Calculated properties

| Crystal | Space group | Case | measured | Theory | Remark | CBM effective mass [m_e] |
|---|---|---|---|---|---|---|
| Al<sub>2</sub>AgNaS<sub>4</sub> | C2/m, #12 | at a pressure of 1 GPa | - | DFT (PBE) | - | 0.25 |
| Al<sub>2</sub>YScO<sub>6</sub> | I-42m, #121 | - | - | DFT (PBEsol) | - | 1.03 |
| Mo<sub>2</sub>W<sub>2</sub>S<sub>7</sub>Se | Cm, #8 | +2.4% biaxial strain parallel to (100), zero out-of-plane strain | - | PBE+D3(BJ) | - | 0.68 |
| LiInPI | R3m | - | - | PBE+D3(BJ) | - | 0.38 |
| AlGaSc<sub>2</sub>O<sub>6</sub> | Cm, #8 | uniaxial strain ∥ [100]: +1.5%, transverse dimensions constant | - | DFT (PBEsol) | - | 0.56 |
| ZnNa<sub>2</sub>Si<sub>2</sub>O<sub>6</sub> | Fdd2, #43 | - | - | DFT (PBE) | doubtful: the differences between the cells may be largely numerical noise or rounding | 0.47 |
| SnGe<sub>3</sub>Si<sub>2</sub>N<sub>8</sub> | Pm, #6 | uniaxially strained by +1.6% along [100] | - | DFT (PBEsol) | - | 0.31 |
| Al<sub>7</sub>InP<sub>5</sub>As<sub>3</sub> | Cm, #8 | - | - | DFT (PBE) | doubtful | 0.35 |
| GaInSSe | - | two-dimensional crystal, +0.5% in-plane biaxial strain | - | DFT (PBE) | - | 0.20 |
| anatase-type SnO<sub>2</sub> | I4<sub>1</sub>/amd, #141 | biaxial ε<sub>∥</sub> = +1.2%, (001) plane | unstrained SnO2 (rutile, P42/mnm): electron mass = 0.24 m_e | revPBE+D3(BJ) | - | 0.23 |
| Zn<sub>2</sub>CdMgO<sub>4</sub> | P3m1, #156 | - | - | DFT (LDA) | - | 0.11 |
| GeC4Si3 | P3m1 | - | - | revPBE | - | 0.49 |
| BaTiSe2H2 | Pmm2 | - | - | DFT (PBE) | - | 0.68 |
| Al3PAs2 | P3m1 | - | - | MS2 | - | 0.33 |
| Ga<sub>3</sub>InN<sub>4</sub> | P3m1, #156 | uniaxially strained by -3% along [0001] | - | PBE+D3(BJ) | - | 0.13 |
| antiperovskite Ca<sub>3</sub>NSb | - | - | - | DFT (PBEsol) | - | 0.13 |
| Cs<sub>2</sub>S<sub>3</sub> | Cmc2<sub>1</sub>, #36 | strained +3.6% in shear between [010] and [001] | - | r2SCAN+rVV10 | - | 0.65 |
| Al<sub>3</sub>GaN<sub>4</sub> | Cm, #8 | biaxial ε<sub>∥</sub> = -1%, (001) plane | - | DFT (PBEsol) | - | 0.28 |
| RbH<sub>8</sub>InN<sub>4</sub> | P4/n, #85 | +1.5% biaxial strain parallel to (001), zero out-of-plane strain | - | DFT (PBEsol) | - | 0.42 |
| ZnMgCl<sub>4</sub> | C2/m, #12 | +3.6% biaxial strain parallel to (100), zero out-of-plane strain | - | PBE+D3(BJ) | - | 0.47 |
| Mg<sub>2</sub>GeSiN<sub>4</sub> | Pc, #7 | - | - | revPBE+D3(BJ) | - | 0.32 |
| Zn<sub>4</sub>CdMgO<sub>6</sub> | P3m1, #156 | uniaxially strained by +1.5% along [1-100] | - | DFT (PBEsol) | doubtful: the gap is so narrow that the bands may be inverted | 0.14 |
| TiCu<sub>4</sub>S<sub>4</sub> | I-42m, #121 | - | - | optB88-vdW | - | 0.80 |
| MoWS<sub>4</sub> | - | two-dimensional crystal, ΔL/L<sub>0</sub> = +2% along the in-plane direction orthogonal to a shortest lattice vector, other dimensions clamped | - | DFT (PBE) | - | 0.36 |
| ZrPtS4 | P2/m | +3% uniaxial strain along [010] | - | DFT (LDA) | - | 0.45 |
| Sc<sub>4</sub>ZnCdO<sub>8</sub> | F-43m, #216 | - | - | DFT (PBEsol) | - | 0.38 |
| MoS<sub>2</sub> | - | two-dimensional crystal, +2.4% in-plane biaxial strain | - | non-SCC DFTB+LJ (tight binding) | - | 0.57 |
| ordered In$_{0.5}$Ga$_{0.25}$Al$_{0.25}$P | R3m | - | - | DFT (LDA) | - | 0.10 |
| α-Zn<sub>3</sub>P<sub>2</sub> | - | biaxial ε<sub>∥</sub> = -1.6%, (001) plane | - | DFT (PBE) | - | 0.16 |
| SrTiN2 | P4/nmm | at 15 GPa | - | DFT (r2SCAN) | doubtful | 0.25 |
| forsterite (Mg<sub>2</sub>SiO<sub>4</sub>) | Pnma, #62 | uniaxially strained by -0.8% along [100] | - | DFT (PBEsol) | - | 0.41 |
| MoW<sub>3</sub>S<sub>8</sub> | Imm2, #44 | uniaxial strain ∥ [100]: +2%, transverse dimensions constant | - | GFN1-xTB (tight binding) | - | 0.77 |